Simulation summary

At the ωB97M-V//r²SCAN+rVV10 level, the reaction [C7H8N]* + HfCl4 → Cl* + [C7H8N]HfCl3 at a full inhibitor layer of p-toluidine (bound by toluidine + OH* → C7H8N* + H2O; 4.2 per nm²) on amorphous HfO2 film surface with an areal OH density of 6.7/nm² (1.19 nm² supercell) (remark: not checked against measurements; an unconfirmed saddle; one patch of a glass that a learned potential made) shows a transition-state energy referenced to the reactants at infinite separation of 0.60 eV and an activation barrier from the adsorbed state of 1.05 eV.

At the optB88-vdW//r²SCAN+rVV10 level, the reaction Ru(tmm)(CO)3 → Ru(tmm)(CO)2* + CO* (Ru(tmm)(CO)3 = tricarbonyl(trimethylenemethane)ruthenium) at a full inhibitor layer of butylsilane (bound by SiH3(nBu) → SiC4H11* + ½ H2; 5.6 per nm²), less one molecule per cell, on pristine TiN(100) (1.78 nm² supercell) (remark: not checked against measurements; an unconfirmed saddle) shows a transition-state energy referenced to the reactants at infinite separation of 1.31 eV, an activation barrier from the adsorbed state of 2.02 eV and an inhibitor-induced shift in transition-state energy (inhibited minus uninhibited surface, each at its best site) of 1.88 eV.

At the r²SCAN+rVV10 level, the reaction [C7H8N]* + Ru(EtCp)2 → EtCp* + [C7H8N]Ru(EtCp) (Ru(EtCp)2 = bis(ethylcyclopentadienyl)ruthenium) at a full inhibitor layer of p-toluidine (bound by toluidine → C7H8N* + ½ H2; 4.0 per nm²) on bare Cu(111) (1.48 nm² cell) (remark: not checked against measurements; a higher saddle may lie on the way; a surface atom is drawn up, over an unknown barrier; an inhibitor lifts off the surface, over an unknown barrier; from a constrained structure, not a true saddle; the products lie above the transition state) shows a transition-state energy referenced to the reactants at infinite separation of 3.75 eV.

According to rev-vdW-DF2//r²SCAN+rVV10, the reaction [C4H9S]* + AlCl3 → Cl* + [C4H9S]AlCl2* at a full inhibitor layer of butanethiol (bound by BuSH → C4H9S* + ½ H2; 6.1 per nm²), less one molecule per cell, on clean (110) surface of tungsten (1.48 nm² supercell) (remark: not checked against measurements; the reference layer relaxed to a lower form; the top may be a constrained point on the way into the layer) has a transition-state energy referenced to the reactants at infinite separation of 0.15 eV.

According to ωB97M-V//r²SCAN+rVV10, the reaction O-H* + Hf(NMe2)4 → O-Hf(NMe2)3* + HNMe2 (Hf(NMe2)4 = tetrakis(dimethylamido)hafnium) at a full inhibitor layer of octylphosphonic acid (bound by OctPO3H2 + OH* → PC8H18O3* + H2O; 4.1 per nm²), less one molecule per cell, on amorphous SiO2 film surface with an areal OH density of 4.1/nm² (1.45 nm² supercell) (remark: not checked against measurements; an unconfirmed saddle; one patch of a glass that a learned potential made; the reference layer relaxed to a lower form; the slab has a lower form) has a transition-state energy referenced to the reactants at infinite separation of 0.08 eV and an activation barrier from the adsorbed state of 1.06 eV.

At the HSE06-D3(BJ)//r²SCAN+rVV10 level, the reaction N-H* + Mn(EtCp)2 → N-Mn(EtCp)* + EtCpH (Mn(EtCp)2 = bis(ethylcyclopentadienyl)manganese) on amorphous Si3N4 with 4.3 NH2 and 4.3 NH per nm² (1.16 nm² cell) (remark: r2SCAN+rVV10 missed its lab check on barriers; its edge-sharing tetrahedra may be unusually reactive; one patch of a glass that a learned potential made; the gas's spin state is unsure; the slab has a lower form) shows a transition-state energy referenced to the reactants at infinite separation of -0.81 eV.

According to r²SCAN+rVV10, the reaction O-H* + MoO2(acac)2 → O-MoO(OH)(acac)2* (MoO2(acac)2 = bis(acetylacetonato)dioxomolybdenum) on hydroxylated ZrO2(-111) in the monoclinic phase, with 4.5 bridging OH/nm² (1.33 nm² supercell) (remark: this method missed its lab check on barriers; crowded by its periodic images) has a transition-state energy referenced to the reactants at infinite separation of -0.69 eV.

According to rev-vdW-DF2//r²SCAN+rVV10, the reaction MoO2Cl2 → MoO2Cl* + Cl* at a full inhibitor layer of aniline (bound by aniline + OH* → C6H6N* + H2O; 3.6 per nm²), less one molecule per cell, on OH-terminated wz-CoO(0001), 5.7 bridge-bonded OH per nm², a model for cobalt's native oxide (1.40 nm² supercell) (remark: not checked against measurements; from a constrained structure, not a true saddle; its electronic state is in doubt; the constraint may raise the top; this method nearly closes the oxide's gap) has a transition-state energy referenced to the reactants at infinite separation of -1.78 eV, an activation barrier from the adsorbed state of 0.22 eV and an inhibitor-induced shift in transition-state energy (inhibited minus uninhibited surface, each at its best site) of 0.29 eV.

According to rev-vdW-DF2//r²SCAN+rVV10, the reaction Ru(EtCp)2 → Ru(EtCp)* + EtCp* (Ru(EtCp)2 = bis(ethylcyclopentadienyl)ruthenium) at a full inhibitor layer of aniline (bound by aniline + OH* → C6H6N* + H2O; 4.9 per nm²), less one molecule per cell, on hydroxylated wurtzite ZnO(0001), with 5.6 bridging OH per nm² (1.44 nm² cell) (remark: not checked against measurements; a structure isn't fully relaxed; a surface atom is drawn up, over an unknown barrier; from a constrained structure, not a true saddle; the polar slab has an unscreened field) has a transition-state energy referenced to the reactants at infinite separation of 8.18 eV, an activation barrier from the adsorbed state of 8.77 eV and an inhibitor-induced shift in transition-state energy (inhibited minus uninhibited surface, each at its best site) of 7.40 eV.

At the r²SCAN+rVV10 level, the reaction MoCl5 → MoCl4* + Cl* at a full inhibitor layer of aniline (bound by aniline → C6H6N* + ½ H2; 2.4 per nm²), less one molecule per cell, on bare Ta(110) (1.23 nm² cell) (remark: not checked against measurements) shows a transition-state energy referenced to the reactants at infinite separation of -7.28 eV, an activation barrier from the adsorbed state of 0.32 eV and an energy change of reaction from isolated reactants to adsorbed products of -7.46 eV.

According to rev-vdW-DF2//r²SCAN+rVV10, the reaction Ru(EtCp)(dmpd) → C14H19Ru* + H* (by C-H scission; Ru(EtCp)(dmpd) = (2,4-dimethylpentadienyl)(ethylcyclopentadienyl)ruthenium) at a full inhibitor layer of ethanol (bound by EtOH → C2H5O* + ½ H2; 5.7 per nm²), less one molecule per cell, on clean (0001) surface of ruthenium (1.57 nm² supercell) (remark: not checked against measurements; the inhibitors move aside, over an unknown barrier) has a transition-state energy referenced to the reactants at infinite separation of 1.05 eV, an activation barrier from the adsorbed state of 1.58 eV, an inhibitor-induced shift in transition-state energy (inhibited minus uninhibited surface, each at its best site) of 2.22 eV and an energy change of reaction from isolated reactants to adsorbed products of 0.16 eV.

According to r²SCAN+rVV10, the reaction [C8H17O3P]H* + MoCl5 → [C8H17O3P]MoCl4* + HCl at a full inhibitor layer of octylphosphonic acid (bound by OctPO3H2 → OctPO3H2*; 4.5 per nm²), less one molecule per cell, on amorphous Al2O3 film surface with an areal OH density of 7.2/nm² (1.11 nm² supercell) (remark: not checked against measurements; from a constrained structure, not a true saddle; one patch of a glass that a learned potential made; the products lie above the transition state; the reference layer relaxed to a lower form; the slab has a lower form) has a transition-state energy referenced to the reactants at infinite separation of -0.73 eV.

According to optB88-vdW//r²SCAN+rVV10, the reaction Co(C5H5)* + H2 → CoH(C5H5)* + H* (with that H on an atom that held the fragment) on Cu2O(100) with 5.6 bridging OH per nm² (a model of copper's native oxide), carrying the product of O-H* + CoCp2 → O-Co(C5H5)* + CpH (1.43 nm² supercell) (remark: not checked against measurements; a spin crossing wasn't calculated; the precursor's own reaction is doubtful) has a transition-state energy referenced to the reactants at infinite separation of 0.47 eV.

According to r²SCAN+rVV10, the reaction [C6H13S]* + MoO2Cl2 → Cl* + [C6H13S]MoO2Cl* at a full inhibitor layer of hexanethiol (bound by HexSH → C6H13S* + ½ H2; 5.9 per nm²) on clean (110) surface of molybdenum (1.54 nm² supercell) (remark: not checked against measurements; other bonds change too; the top may be a constrained point on the way into the layer) has a transition-state energy referenced to the reactants at infinite separation of 1.50 eV.

According to rev-vdW-DF2//r²SCAN+rVV10, the reaction [C6H5N]H* + Ru(EtCp)2 → [C6H5N]Ru(EtCp)* + EtCpH (Ru(EtCp)2 = bis(ethylcyclopentadienyl)ruthenium) at a full inhibitor layer of aniline (bound by aniline → C6H6N* + ½ H2; 3.0 per nm²) on clean (111) surface of rhodium (0.99 nm² supercell) (remark: not checked against measurements; its electronic state is in doubt; r2SCAN+rVV10's magnetism here may be an artefact) has a transition-state energy referenced to the reactants at infinite separation of 1.49 eV, an energy change of reaction from isolated reactants to adsorbed products of 1.30 eV and a reaction energy including product desorption, relative to the separated reactants of 1.86 eV.